First-principles data

GW (G0W0@PBE) predicts that Li4PCl (R-3m, rhombohedral) ((0001) in-plane biaxial strain of -1%) has a calculated smallest valence-to-conduction band gap at the same k-point of 1.860 eV.
DFT-PBEsol predicts that ordered Mg0.5Zn0.5Te (P3m1, trigonal) (biaxially strained by +4.5% in the (11-20) plane, cell otherwise fixed) has a lowest zone-center optical phonon frequency (negative if imaginary) of 40.78 cm^-1.
DFT-r2SCAN predicts that ordered Sn0.25Si0.25Ge0.5 (P-4m2, tetragonal) has a formation energy per atom of 0.07 eV atom⁻¹.
PET-OMAD-S+D3(BJ) (machine-learned potential) predicts that Ga2Al3P2As3 (Imm2, orthorhombic) ((100) in-plane biaxial strain of -1%) has a volume of 20.9 Å3/atom.